Calculated properties

[r2SCAN+rVV10] Br1 N1 Ta1 (Pmmn): minimum plasma energy over polarizations = 0.29 eV, total solar absorptance of a smooth, flat surface = 57 %, −Re(ε)/Im(ε) at a wavelength of 633 nm = 0.00, optical reflectance for 633 nm light = 46 %
[DFT-r2SCAN] NaLiAu (Pnma): minimum plasma energy over polarizations = 3.73 eV, total solar absorptance of a smooth, flat surface = 30 %, −Re(ε)/Im(ε) at a wavelength of 633 nm = 1.99, optical reflectance for 633 nm light = 78 %, luminous transmittance in daylight (10 nm film) = 62 %
[r2SCAN+rVV10] K2CaHg (Pbcm): minimum plasma energy over polarizations = 2.58 eV, total solar absorptance of a smooth, flat surface = 29 %, −Re(ε)/Im(ε) at a wavelength of 555 nm = 1.64, optical reflectance for 555 nm light = 69 %, luminous transmittance in daylight (10 nm film) = 69 %, reflectivity difference ΔR between polarisations at λ = 555 nm = 15 points
[DFT-r2SCAN] CsCl-type PdAl: minimum plasma energy over polarizations = 8.29 eV, total solar absorptance of a smooth, flat surface = 24 %, −Re(ε)/Im(ε) at a wavelength of 633 nm = 6.05, optical reflectance for 633 nm light = 90 %, luminous transmittance in daylight (10 nm film) = 77 %, reflectivity difference ΔR between polarisations at λ = 633 nm = 0 points
[DFT-r2SCAN] La4InAl3 (Amm2), wavelength: 633, thickness: 10: minimum plasma energy over polarizations = 1.99 eV, optical reflectance for 633 nm light = 60 %, −Re(ε)/Im(ε) at a wavelength of 633 nm = 0.14, color coordinate L* = 82, CIE a* = 0.00, CIELAB yellow-blue coordinate b* = 0.00
[DFT-PBE] Li2PtSn (F-43m), wavelength: 633, thickness: 10: minimum plasma energy over polarizations = 7.05 eV, optical reflectance for 633 nm light = 83 %, −Re(ε)/Im(ε) at a wavelength of 633 nm = 3.11, color coordinate L* = 83, CIE a* = 6, CIELAB yellow-blue coordinate b* = 42
[r2SCAN+rVV10] Br2 F1 Ru1 (Immm): minimum plasma energy over polarizations = 0.43 eV, total solar absorptance of a smooth, flat surface = 77 %, −Re(ε)/Im(ε) at a wavelength of 1550 nm = 0.00, optical reflectance for 1550 nm light = 38 %, reflectivity difference ΔR between polarisations at λ = 1550 nm = 66 points
[DFT-r2SCAN] Ge3 Li4 Mg2 Pt3 (P3m1): minimum plasma energy over polarizations = 5.87 eV, total solar absorptance of a smooth, flat surface = 30 %, −Re(ε)/Im(ε) at a wavelength of 633 nm = 2.59, optical reflectance for 633 nm light = 79 %, luminous transmittance in daylight (10 nm film) = 77 %
[DFT-PBEsol] Ni1 Si2 Y1 (Cmcm), wavelength: 633, thickness: 10: minimum plasma energy over polarizations = 3.86 eV, optical reflectance for 633 nm light = 54 %, −Re(ε)/Im(ε) at a wavelength of 633 nm = 0.00, color coordinate L* = 78, CIE a* = 0.00, CIELAB yellow-blue coordinate b* = 0.00
[r2SCAN+rVV10] covellite CuS (P63/mmc): minimum plasma energy over polarizations = 1.46 eV, total solar absorptance of a smooth, flat surface = 59 %, −Re(ε)/Im(ε) at a wavelength of 633 nm = 0.00, optical reflectance for 633 nm light = 12 %
[DFT-r2SCAN] Al5 Pt3 Si1 (C2/c): minimum plasma energy over polarizations = 5.65 eV, middle principal plasma frequency normalised by the highest = 0.96, average interband ε2 from 800 to 2500 nm = 33.5
[DFT-PBEsol] C2 Sc1 Ti1 (R3̄m), wavelength: 633, thickness: 10: minimum plasma energy over polarizations = 5.59 eV, middle principal plasma frequency normalised by the highest = 1, optical reflectance for 633 nm light = 53 %, −Re(ε)/Im(ε) at a wavelength of 633 nm = 0.30, color coordinate L* = 76, CIE a* = 1
[DFT-PBEsol] LiMgGe (Pmmn), wavelength: 250, thickness: 10: minimum plasma energy over polarizations = 1.34 eV, middle principal plasma frequency normalised by the highest = 0.47, optical reflectance for 250 nm light = 68 %, −Re(ε)/Im(ε) at a wavelength of 250 nm = 1.27, color coordinate L* = 80, CIE a* = -2
[r2SCAN+rVV10] Bi1 Ca1 Li1 Te1 (P4/nmm): minimum plasma energy over polarizations = 0.18 eV, total solar absorptance of a smooth, flat surface = 47 %, −Re(ε)/Im(ε) at a wavelength of 633 nm = 0.00, optical reflectance for 633 nm light = 49 %
[DFT-r2SCAN] Pt1 Sb1 Sr1 (P6̄m2): minimum plasma energy over polarizations = 2.85 eV, total solar absorptance of a smooth, flat surface = 51 %, −Re(ε)/Im(ε) at a wavelength of 633 nm = 0.42, optical reflectance for 633 nm light = 50 %, luminous transmittance in daylight (10 nm film) = 59 %, reflectivity difference ΔR between polarisations at λ = 633 nm = 41 points
[DFT-PBE] CaMg2Cd2 (P4/mbm), wavelength: 633, thickness: 10: minimum plasma energy over polarizations = 4.59 eV, optical reflectance for 633 nm light = 82 %, −Re(ε)/Im(ε) at a wavelength of 633 nm = 1.93, color coordinate L* = 92, CIE a* = -1, CIELAB yellow-blue coordinate b* = 7
[DFT-r2SCAN] Mo1 O3 Rb1 (Pm3̄m): minimum plasma energy over polarizations = 4.95 eV, total solar absorptance of a smooth, flat surface = 40 %, −Re(ε)/Im(ε) at a wavelength of 633 nm = 1.74, optical reflectance for 633 nm light = 60 %, luminous transmittance in daylight (10 nm film) = 97 %, reflectivity difference ΔR between polarisations at λ = 633 nm = 0 points
[DFT-PBEsol] Li3 Sn2 (I4/mmm), wavelength: 800, thickness: 10: minimum plasma energy over polarizations = 3.70 eV, middle principal plasma frequency normalised by the highest = 1, optical reflectance for 800 nm light = 74 %, −Re(ε)/Im(ε) at a wavelength of 800 nm = 1.61, color coordinate L* = 89, CIE a* = -1
[DFT-PBEsol] TiMoRe (P-3m1), wavelength: 633, thickness: 10: minimum plasma energy over polarizations = 6.13 eV, middle principal plasma frequency normalised by the highest = 1, optical reflectance for 633 nm light = 62 %, −Re(ε)/Im(ε) at a wavelength of 633 nm = 0.05, color coordinate L* = 82, CIE a* = 0.00
[r2SCAN+rVV10] B1 Cd3 H4 K2 (P3): minimum plasma energy over polarizations = 0.16 eV, total solar absorptance of a smooth, flat surface = 49 %, −Re(ε)/Im(ε) at a wavelength of 633 nm = 0.05, optical reflectance for 633 nm light = 45 %, luminous transmittance in daylight (10 nm film) = 46 %, reflectivity difference ΔR between polarisations at λ = 633 nm = 39 points
[DFT-PBE] Ba1 Cd3 In2 (P6/mmm), wavelength: 633, thickness: 10: minimum plasma energy over polarizations = 4.62 eV, optical reflectance for 633 nm light = 71 %, −Re(ε)/Im(ε) at a wavelength of 633 nm = 0.86, color coordinate L* = 88, CIE a* = 0.00, CIELAB yellow-blue coordinate b* = 1
[DFT-PBEsol] Al2 Ca2 Hg1 (I4/mmm), wavelength: 532, thickness: 10: minimum plasma energy over polarizations = 3.55 eV, optical reflectance for 532 nm light = 75 %, −Re(ε)/Im(ε) at a wavelength of 532 nm = 2.42, color coordinate L* = 90, CIE a* = 0.00, CIELAB yellow-blue coordinate b* = 10
[DFT-PBEsol] Ni2In-type magnesium germanide, wavelength: 633, thickness: 10: minimum plasma energy over polarizations = 5.19 eV, optical reflectance for 633 nm light = 70 %, −Re(ε)/Im(ε) at a wavelength of 633 nm = 0.35, color coordinate L* = 86, CIE a* = 3, CIELAB yellow-blue coordinate b* = -2
[r2SCAN+rVV10] Cl1 F5 Hg3 Ta1 (Cm): minimum plasma energy over polarizations = 0.09 eV, total solar absorptance of a smooth, flat surface = 55 %, −Re(ε)/Im(ε) at a wavelength of 633 nm = 0.00, optical reflectance for 633 nm light = 48 %
[DFT-r2SCAN] B2 Ga1 Mg2 (P6₃/mmc), wavelength: 830, thickness: 10: minimum plasma energy over polarizations = 4.16 eV, energy Epl of the lowest-lying plasmon = 16.57 eV
[DFT-r2SCAN] BaCu2Ga (R-3m): minimum plasma energy over polarizations = 2.27 eV, total solar absorptance of a smooth, flat surface = 40 %, −Re(ε)/Im(ε) at a wavelength of 633 nm = 0.58, optical reflectance for 633 nm light = 62 %, luminous transmittance in daylight (10 nm film) = 45 %
[DFT-r2SCAN] Ba3 Bi4 O12 Rb1 (R32): minimum plasma energy over polarizations = 2.94 eV, total solar absorptance of a smooth, flat surface = 54 %, −Re(ε)/Im(ε) at a wavelength of 633 nm = 0.00, optical reflectance for 633 nm light = 2 %, luminous transmittance in daylight (10 nm film) = 89 %, reflectivity difference ΔR between polarisations at λ = 633 nm = 0 points
[DFT-r2SCAN] Cu2 Li2 Na1 S3 (P3̄m1): minimum plasma energy over polarizations = 0.26 eV, total solar absorptance of a smooth, flat surface = 61 %, middle principal plasma frequency normalised by the highest = 1
[DFT-r2SCAN] Ag1 Cu3 Ga6 O9 (P2₁/m), wavelength: 633, thickness: 10: minimum plasma energy over polarizations = 0.22 eV, middle principal plasma frequency normalised by the highest = 0.94, optical transmission window width above the lowest-energy plasmon = 0.00 eV, optical reflectance for 633 nm light = 39 %, −Re(ε)/Im(ε) at a wavelength of 633 nm = 0.66, color coordinate L* = 51
[DFT-r2SCAN] Al3 Li12 Sn2 Zn3 (R3m): minimum plasma energy over polarizations = 3.71 eV, total solar absorptance of a smooth, flat surface = 35 %, −Re(ε)/Im(ε) at a wavelength of 800 nm = 2.70, optical reflectance for 800 nm light = 84 %, luminous transmittance in daylight (10 nm film) = 67 %, reflectivity difference ΔR between polarisations at λ = 800 nm = 7 points
[DFT-PBEsol] dicalcium nitride (R3̄m), wavelength: 633, thickness: 200: minimum plasma energy over polarizations = 0.95 eV, optical transmission window width above the lowest-energy plasmon = 0.30 eV, optical reflectance for 633 nm light = 21 %, −Re(ε)/Im(ε) at a wavelength of 633 nm = 0.00, color coordinate L* = 56, CIE a* = 1
[DFT-PBE] Al1 Ga1 Pt1 (F4̄3m), wavelength: 800, thickness: 10: minimum plasma energy over polarizations = 8.00 eV, optical reflectance for 800 nm light = 90 %, −Re(ε)/Im(ε) at a wavelength of 800 nm = 3.21, color coordinate L* = 88, CIE a* = -2, CIELAB yellow-blue coordinate b* = 45